According to r2SCAN with HSE06 band edges, As at the Si position (AsSi) in γ-Si₃N₄ [Fd3̄m] (site 8a at 0.12 0.12 0.12) (remark: further charges may be stable) has a number of unpaired electrons in the +1 charge state of 0.00 and a number of unpaired electrons in the 0 charge state of 1.

According to r2SCAN+rVV10 with HSE06 band edges, Te on the Cd site (TeCd) in BeCd₃Te₄ [I4̄2m] (site 2a at 0 0 0) has a number of unpaired electrons in the +2 charge state of 0.00, a number of unpaired electrons in the +1 charge state of 1, a number of unpaired electrons in the 0 charge state of 0.00, a number of unpaired electrons in the -1 charge state of 1 and a number of unpaired electrons in the -2 charge state of 0.00.